Calculated properties

| Compound | System | Functional | Remark | Result |
|---|---|---|---|---|
| 4-atom Sn cluster on the Ir(111) surface | prior to any reaction with the substrate | RPBE | the same calculation in r2SCAN+rVV10 missed its lab check | energy change on going from the flat-lying to the heaped or upright form 1.74 eV |
| polar Pca2₁ phase of ZrO2 with 3.12 cat.% Ba and 3.12 cat.% W | fully relaxed Zr30BaWO64 supercell, one special quasi-random structure | DFT (PBEsol) | - | tr(ε^S)/3 (static, relative) 28.9; static relative permittivity εr along the long axis a at constant strain 24.3; static relative permittivity εr along the b axis at constant strain 32.2; static dielectric constant parallel to the polarization axis c at constant strain 30.3 |
| Cl-covered GaN(0001) having three Cl atoms for each four uppermost Ga | etch step *GaCl2 + *N + HF(g) + HF(g) → *GaCl2-F + *N-H + HF(g), where F is shared with Ga and Ga (HF splitting its H-F bond over GaCl2 and N, with a second HF as the proton's relay), A = 1.05 nm² per surface cell | ωB97M-V//r²SCAN+rVV10 | not checked against measurements; a higher saddle may lie on the way; other bonds change too; the polar slab has an unscreened field; the saddle covers only a later part of the step | intrinsic activation energy (relative to the adsorbed reactant) 1.89 eV; transition-state energy relative to the separated reactants 0.92 eV; overall activation energy with desorption included, taken as the largest climb from any state to a later one 1.89 eV |
| clean cubic TaN(100) in a distorted geometry | surface Ta atom (bonded to 5 N, and to 2 C of the adsorbate; 0.6 Å below the adsorbate-free surface's top heavy atom) beside intact adsorbed thiophene, surface concentration Γ = 0.65 nm⁻² | PBEsol ΔSCF on r²SCAN+rVV10 geometries | its lab check passed, but had no case like this; the thin slab distorts; the surface is metastable, as it has a lower form; the slab is probably too thin, so it may be 0.4 eV off | ΔBE(Ta 4f7/2) vs. the substrate peak -0.12 eV |
| clean RuAl(110) | ordered monolayer of the phosphonic acid C8H19O3P (R-PO(OH)2 → RPO3* + H2, R = octyl), 3.99 molecules/nm², 1 per cell | optB88-vdW on rev-vdW-DF2 geometries | not checked against measurements; r2SCAN+rVV10's magnetism here may be an artefact | ΔE_rxn per molecule (vs uncoated surface + gas, negative if favourable) -2.83 eV |
| aqueous cleavage of the Zn-O bond of Zn(OH)(H2O)2-OZn(OH)(H2O)2 (a cluster model of an oxide of In, Ga, Zn or Sn, such as IGZO or ITO) by HO2⁻ (keeping its O-O bond) | 1 M etchant, 3 more waters treated explicitly, bond from the metal to the incoming group forms first | r²SCAN-D4/SMD//B3LYP-D4 | this method missed its lab check; the change with temperature is unreliable; the metal has fewer neighbors than in many solids, so may react far more easily than its film; the metal may hold too few waters; ωB97M-V's barriers on metals are below measured ones; forms with a further bridge, which can be much lower, were left out | log₁₀(k_TST/s⁻¹) per bond (80 °C, [etchant] = 1 M) 8.8 |
| Zr(cyclo[C(CH2)CHCHCHCH])(MeCp) adsorbed on Si-terminated ZrSi2(021) (axes c < a < b) | - | rev-vdW-DF2 | this method missed its lab check | reaction energy of formation from solid zirconium, gaseous CH4 and gaseous H2 9.10 eV |
| bare (010)-oriented β-Ga2O3 surface | surface Ga atom (bonded to 5 O, and to O of the adsorbate; 1.6 Å below the adsorbate-free surface's top heavy atom) beside intact adsorbed HCOOH, surface concentration Γ = 0.73 nm⁻² | r²SCAN ΔSCF on r²SCAN+rVV10 geometries | its lab check passed, but had no case like this; the surface is metastable, as it has a lower form; its calibration, in a metal, may not carry over; at best metastable, as a reacted form is lower; a bond of the surface opens | BE(Ga 2p3/2) relative to E_vac of the surface prior to adsorption (single-line experimental calibration) 1123.17 eV |
| amorphous TiSi2O6 | one Xe atom, at one cell's bottleneck, in a ring of 3 Ti, 6 Si and 9 O atoms, centred 1.66 Å from the nearest atom of the undisturbed glass, closest contact Xe to Ti 2.81 Å | r²SCAN+rVV10 | a learned potential made the glass | jump length across the barrier 5.2 angstrom; maximum displacement of any glass atom between the initial and final states of the hop 1.6 angstrom; migration energy Em for that individual jump from its shallower side, computed with coarser settings 0.94 eV; ETS − E(deeper site) for that single hop at coarser settings 1.00 eV |
| an O vacancy with added NH near the interface of SiO2 on the polar faces of 4H-SiC (model 3) | 0.8 Å into the amorphous SiO2 from interface 1, the Si face, (0001), of 4H-SiC against SiO2 | r2SCAN meta-GGA | one site in one model; not checked against measurements | passivation reaction energy (negative if exothermic) exchanging atoms with N2 molecules and H2 molecules (Fermi level at mid-gap of 4H-SiC) -1.86 eV; passivation reaction energy (negative if exothermic) from NH3, releasing H2 (Fermi level at mid-gap of 4H-SiC) -0.87 eV |
| CoCl2 + SiH2I2 → CoClI + SiH2ClI TS (ligand exchange, gas phase) | quartet surface | ωB97X-D3(BJ) | - | forming Si–Cl bond length 2.29 angstrom; Mayer bond order between the bond-forming Si and Cl atoms 0.76 |
| bare monoclinic ZrO2(-111) | C atom (bonded to 3 H and S) of intact adsorbed MeSH, coverage 0.75 per nm² | r²SCAN ΔSCF on r²SCAN+rVV10 geometries | its lab check passed, but had no case like this; at best metastable, as a reacted form is lower | BE(C 1s) relative to E_vac of the surface prior to adsorption (single-line experimental calibration) 290.88 eV |
| Al(C2H5)2Cl on the γ-TiAl(110) surface terminated by Al | - | detailed balance with unit sticking on rev-vdW-DF2 | this method missed its lab check on binding energies; some starts fell apart, so it may be short-lived | log10(k_des/s⁻¹) at 200 °C 2.7 |
| adsorbate-free amorphous InGaZnO4 | one impact of a neutral 25 eV H atom, along the surface normal, aiming point 0.1 Å from the uppermost In atom, trajectory missing O at the top by 1.69 Å and In 1.2 Å below the top by 0.10 Å, 0 K slab, at the instant of maximum force on the projectile | r2SCAN meta-GGA | not checked against measurements; the pseudopotentials make the closest collision's repulsion too high; one trajectory, not a mean; a learned potential made the glass | potential energy with respect to the substrate at rest and the projectile at infinite separation 24.65 eV |
| initially bare 4H-SiC(11-20), after adsorbing 14.9 O per nm² | removal of one surface atom as SiO(g), 1.07 nm² cell | rev-vdW-DF2//r²SCAN+rVV10 | not checked against measurements; a lower structure may exist; a rebuilt layer, which a real surface needn't reach; an upper bound | removal energy of the most easily removed site found, with surface species providing any ligands 6.48 eV |
| a-C:H (36% H) containing one added Co atom | charge state 0, averaged over the lowest-energy site in each cell | PBEsol on r²SCAN geometries | not checked against measurements; the glass is a bond-switching model; charge or spin leaves the guest in some cells; the glass settled further in some cells; this method may prefer other sites | solution energy with bulk cobalt as the reference state 1.91 eV; solution energy relative to a free Co atom -3.91 eV |